DFT results

Cs2In3I2Br3 (space group C2/m, monoclinic) / DFT-LDA / harmonic mean of the directional hole effective masses: 0.754 m_e